BaPtH4 (space group Immm)
functional: PBEsol
polycrystalline shear wave velocity: 1.471 km s⁻¹
elastic Debye temperature θD: 205.7 K

Li3Ti3Ir3SnSi2 (space group Imm2), +2.25% biaxial strain in the (100) plane, other dimensions held
functional: PBEsol
E_strain: 16.83 meV/atom
average in-plane normal stress (+ tensile, − compressive): 8.221 GPa